*Mo(NH3)(CO)2 → *Mo(CO)2 + *NH3 on β-Mo2N(001) (Mo/N-terminated)
functional: harmonic transition-state theory on optB88-vdW//rev-vdW-DF2
remark: the same calculation in rev-vdW-DF2 missed its lab check on barriers; the surface itself rearranges; the program warned about an electronic state
log10 of the backward rate constant in s⁻¹ (300 °C, per site at unit coverages): 3.6

amorphous InGaZnO4 (cooled at 3 K/ps), O atom (bonded to 1 Ga and 3 Zn; 3.20 Å from the defect) at an O vacancy holding two H (charge +2; as one H on metal and a hydroxyl; the missing O was bonded to 2 In, 1 Ga and 1 Zn; nearest metals Ga at 1.9 Å, Zn at 2.1 Å, In at 2.3 Å, In at 2.5 Å and Zn at 3.3 Å)
functional: r2SCAN
remark: not checked against measurements; a learned potential made the glass; without the cell's charged background, about 0.2 eV higher per unit of positive charge; with the core hole its sign may differ
initial-state O 1s binding-energy shift (relative to its element's mean in the defect-free film): 0.46 eV
initial-state O 1s binding-energy shift (relative to the same atom without the defect): 0.28 eV

GaN (wurtzite), Sb content 4.17% of cation sites, σ = 0, Ga46Sb2N48 SQS (one configuration), lowest path found for P reversal of 48 f.u., no constraint on the path
functional: r²SCAN+rVV10
remark: the saddle is unconfirmed
volume per cation site (at the transition state): 23.69 Å³
c/a ratio (at the transition state): 1.667
theoretical band gap (at the transition state): 1.25 eV

bare TiN(100), (benzene)(1,3-cyclohexadiene)ruthenium adsorbed on a full inhibitor layer of aniline (bound by aniline → C6H6N* + ½ H2; 4.5 per nm²), less one molecule per cell,, 1.78 nm² cell, gas at 10 Pa
functional: transition-state theory on rev-vdW-DF2//r²SCAN+rVV10
remark: not checked against measurements; its electronic state is in doubt; with estimated vibrations
log10 of the equilibrium fractional coverage by the intact molecule, ignoring reactions (250 °C): -9.1

HfO2 (Pca2₁) doped with Si at 6.25% of the cation sublattice, Hf30Si2O64 SQS (one configuration), (001) film, in-plane strain -2% biaxial, single domain, long axis labelled 1, polarization axis labelled 3 with its sense taken from the fluorite parent
functional: PBEsol
remark: not checked against measurements
piezoelectric constant e33: -0.90 C/m²
piezoelectric constant e31: -2.63 C/m²
piezoelectric constant e32: -2.51 C/m²
piezoelectric constant e15: -0.41 C/m²
piezoelectric constant e24: 0.93 C/m²

gas-phase dissociation AlMe(OH2) → AlMe + H2O
functional: CCSD(T)//ωB97X-D3(BJ)
remark: not checked against measurements
bond dissociation energy at 0 K: 0.27 eV

β-silicon nitride, complex of a nitrogen monovacancy and a carbon dopant on a silicon site, charge 0, spin 1/2, on the N site with 3 Si at a mean 1.73 Å, about Cs symmetry, nucleus: Si with 4 N at 1.73 to 1.74 Å, 5.17 Å from the atom with the most spin, mean of 2 alike
functional: DD-PBE0 on HSE06 geometries
remark: the isotropic part lacks core polarization
isotropic ²⁹Si hyperfine coupling a: -5.43 MHz
axial ²⁹Si hyperfine coupling b (A∥ = a + 2b): -0.36 MHz

zinc-blende GeSi (F-43m), Co on Ge's site
functional: r²SCAN with HSE06 band edges
remark: less sure for a partly filled d or f shell; this method missed its lab check
transition level above valence band (0/-1): 0.68 eV
transition level below conduction band (0/-1): 0.41 eV

SiH2(NEt2)2 adsorbed on bare Ru(0001), adsorbed as the whole molecule, 0.63 per square nanometre
functional: rev-vdW-DF2
remark: at best metastable, as a reacted form is lower in r2SCAN+rVV10
shortest bond from adsorbate H to surface Ru: 2.00 Å

In at the Σ3 (111)[1-10] symmetric tilt grain boundary in fcc Cu, substituting for Cu on the boundary plane, one solute atom per 0.66 nm²
functional: r2SCAN
remark: this method missed its lab check
segregation energy from a substitutional site in bulk Cu (negative if bound): 0.01 eV

gaseous CaF, name: calcium monofluoride
functional: binary-encounter-Bethe (BEB) theory on Hartree-Fock orbitals with an ωB97M-V threshold
remark: not checked against measurements
total electron-impact ionization cross section at 50 eV: 5.22 Å²
total electron-impact ionization cross section at 70 eV: 5.00 Å²
total electron-impact ionization cross section at 100 eV: 4.57 Å²
total electron-impact ionization cross section at 200 eV: 3.46 Å²
total electron-impact ionization cross section at 500 eV: 2.01 Å²
total electron-impact ionization cross section at 1000 eV: 1.22 Å²

gaseous Zr(vinyl)(OMe)3, name: trimethoxo(vinyl)zirconium
functional: ωB97X-D3(BJ)
Zr-C distance (center to ligand): 2.238 Å
Zr-O distance (center to ligand): 1.926 Å
smallest C-Zr-O angle: 105 degrees
largest C-Zr-O angle: 107 degrees
smallest O-Zr-O angle: 112 degrees
largest O-Zr-O angle: 113 degrees

gas-phase reaction WCl5(NEt2) → WCl5 + NEt2
functional: a collision-limit estimate on ωB97M(2)//PBE0-D3(BJ)
remark: not checked against measurements; spin-orbit coupling is treated only roughly
log10 of an upper bound on the high-pressure rate constant in s⁻¹ (200 °C): -4.2
log10 of an upper bound on the high-pressure rate constant in s⁻¹ (300 °C): 0.0
log10 of an upper bound on the high-pressure rate constant in s⁻¹ (400 °C): 2.9

gas-phase ion-pair formation e⁻ + Fe(C4H6) → Fe⁻ + 1,3-C4H6⁺ + e⁻, ligand: butadiene
functional: CCSD(T)//ωB97X-D3(BJ)
remark: not checked against measurements
thermochemical threshold energy at 0 K: 10.03 eV

otherwise clean Si(001)-2×1, band of the bend of GeH bonded to three Si (2 modes per cell) at the reacting site before the step Cl* + H* → HCl(g) (at the two atoms of one dimer (Si-Cl and Ge-H)), 2.4 nm² cell
functional: PBEsol
remark: not checked against measurements
infrared intensity (per cell, field normal to the surface): 11 km/mol

gas-phase reaction HfBr4 → HfBr3 + Br
functional: a collision-limit estimate on CCSD(T)//PBE0-D3(BJ)
remark: not checked against measurements
log10 of an upper bound on the high-pressure rate constant in s⁻¹ (200 °C): -30.7
log10 of an upper bound on the high-pressure rate constant in s⁻¹ (300 °C): -22.3
log10 of an upper bound on the high-pressure rate constant in s⁻¹ (400 °C): -16.4

tetragonal polymorph of HfO2 (P42/nmc) with cerium replacing 6.25% of the host cations, in-plane cell vectors of the polar phase's (001) plane scaled by +2% biaxial strain, own orientation of lowest energy, one special quasi-random Hf30Ce2O64 cell
functional: r²SCAN+rVV10
remark: the tetragonal cell is distorted, and is tetragonal only on average
density: 9.892 g/cm³
effective polar phonon frequency: 335 cm-1

monoclinic ZrO2 (P21/c), Os on Zr's site, net spin 1 μB at charge -3 and 0 μB at charge -4, in a metastable form at charge -4
functional: HSE06
remark: one charge is never the lowest (negative U); it has rearranged away from the named sites; the host also self-traps holes; such values missed their lab check
emission width at 0 K (hole capture at charge -4): 0.50 eV

zinc-blende boron phosphide (F-43m, No. 216), arsenic dopant on a phosphorus site, BTE-RTA at 300 K, neutral defect density of 1e20 cm^-3
functional: PBEsol (partly with r²SCAN force constants) + T-matrix and Boltzmann transport
remark: the same calculation in r2SCAN missed its lab check
phonon frequency (below which 50% of the heat is carried): 3.4 THz
phonon mean free path (below which 50% of the heat is carried): 660 nm

reaction WOF4(g) + SiH4(g) → WO(SiH3)F3(g) + HF(g)
functional: ωB97X-D3(BJ)
reaction entropy at 298 K and 1 bar: 20.9 J/(mol K)
zero-point contribution to the reaction enthalpy: 1.0 kJ/mol

a regular O atom near the interface of amorphous HfO2 on amorphous InGaZnO4, 5.6 Å into the amorphous HfO2 from interface 2, total charge +1, reaction: among the atoms of O-H, a step that breaks O-H and forms Zn-O, Hf-O, Hf-H and O-H
functional: HISS
remark: one path at one site in one model; not checked against measurements
reaction energy (final less initial state): -0.41 eV

AlN (wurtzite), B content 25% of cation sites, fully relaxed, single Al36B12N48 SQS
functional: PBEsol
remark: the same calculation in r2SCAN+rVV10 missed its lab check
optical permittivity perpendicular to c: 4.74
optical permittivity along c: 4.98

dissociation of gas-phase SbCl3(NH3)⁺ into SbCl2(NH3)⁺ and Cl
functional: ωB97M-V//ωB97X-D3(BJ)
remark: not checked against measurements
dissociation energy at 0 K: 0.83 eV

substrate-free HfO2 film with a thickness of 6 cation layers, cut parallel to the (001) plane of the polar Pca21 crystal, P along c, adsorption of 1 NH2⁻ on the P+ surface and 1 H⁺ on the P− surface per 26 Å²
functional: HSE06 on r²SCAN+rVV10 geometries
remark: not checked against measurements; sensitive to the arrangement of H; the k-mesh can miss a band edge
ionisation energy (polarization's positive face): 5.88 eV
ionisation energy (polarization's negative face): 7.15 eV
electron affinity (polarization's positive face): 1.17 eV
electron affinity (polarization's negative face): 2.44 eV
theoretical band gap (counting any surface states): 4.70 eV

α-cristobalite SiO2(101) with 4.9 single silanols per nm², reaction O-H* + SiH3(NiPr2) → O-SiH2(NiPr2)* + H2 (first ligand exchange), 1.63 nm² cell
functional: r²SCAN+rVV10
remark: charges from the smooth valence density
Bader charge of the reacting O atom at the transition state: -1.53 e
Bader charge of the reacting Si atom at the transition state: 2.83 e

amorphous InGaZnO_x (In/Ga/Zn molar ratio 4/2/3), O atom (bonded to 4 In; 2.99 Å from the defect) at an O vacancy (charge 0; the missing O was bonded to 3 In and 1 Zn; nearest metals In at 1.8 Å, Zn at 1.8 Å, In at 2.5 Å, In at 3.1 Å and Zn at 3.6 Å)
functional: HSE06 on r²SCAN geometries
remark: such values missed their lab check; a learned potential made the glass
quadrupole coupling C_Q of ¹⁷O: -3.31 MHz

diamond-cubic germanium (Fd-3m, No. 227), substitutional selenium atom, spin state with total moment 1 μB for defect charge +1 and 0 μB for defect charge 0
functional: r2SCAN
remark: depends on the cell's size; this method missed its lab check
transition level above valence band (+1/0): 0.29 eV
transition level below conduction band (+1/0): 0.16 eV
experiment: Ge (Fd-3m): defect level below the conduction band = 0.3 eV (for Se, donor)

amorphous ZrO2 layer between (001)-oriented TiN electrodes with an additional 5.2 oxygen atoms per square nanometre, Zr atom (bonded to 6 O at 1.91 to 2.21 Å; 3.2 Å into the amorphous ZrO2 from the electrode's outer plane) in a stack
functional: LAK ΔSCF on r²SCAN geometries
remark: atoms' shifts narrowly missed their lab check; one small model of the interface; a final state screened by an electron from the metal, up to 1 eV under the poorly screened one; the oxide's binding energies are probably too high
difference of the Zr 3d binding energy from that of gaseous ZrF4 (the solid's counted from the Fermi level, and the gas's from the vacuum level): -9.49 eV

amorphous In-Zn oxide (In:Zn = 1:3), O atom (bonded to 1 In and 3 Zn; 3.26 Å from the defect) at an O vacancy holding one H (charge +1; as H on metal; the missing O was bonded to 2 In and 2 Zn; nearest metals Zn at 1.8 Å, Zn at 2.3 Å, In at 2.5 Å, In at 2.6 Å and Zn at 2.8 Å)
functional: r2SCAN
remark: such values missed their lab check; a learned potential made the glass
quadrupole coupling C_Q of ¹⁷O: -2.48 MHz
field-gradient asymmetry η: 0.88

gas-phase reaction As(OEt)3 + HF → AsF(OEt)2 + EtOH
functional: transition-state theory on ωB97M(2)//PBE0-D3(BJ)
remark: not checked against measurements; the barrier from the reactants' complex may be much higher
log10 of the rate per molecule in s⁻¹ under 100 Pa of the co-reactant (200 °C): -3.8
log10 of the rate per molecule in s⁻¹ under 100 Pa of the co-reactant (300 °C): -2.7
log10 of the rate per molecule in s⁻¹ under 100 Pa of the co-reactant (400 °C): -2.0

oxygen interstitial (O_i) in amorphous In-Zn oxide with In:Zn = 1:1, site where it relaxes to a peroxide ion in the 0 charge state, with one O coordinated to In at 2.16 and 2.16 Å and the other to Zn at 2.01 Å and In at 2.23 Å
functional: HISS
remark: a learned potential made the glass; not checked against measurements, and a related check on crystals missed; a single hole may be bound too weakly; one site in one model
effective correlation energy U: -1.72 eV

pristine Ag(111), ordered monolayer of the thiol C11H24S (R-SH → RS* + ½ H2, R = undecyl), 5.56 molecules/nm², 2 per cell
functional: rev-vdW-DF2
remark: this kind of calculation missed its lab check; without the metal adatoms that real thiolates bind
monolayer thickness (from the uncoated surface's top atom to the molecules', not counting H): 15.6 Å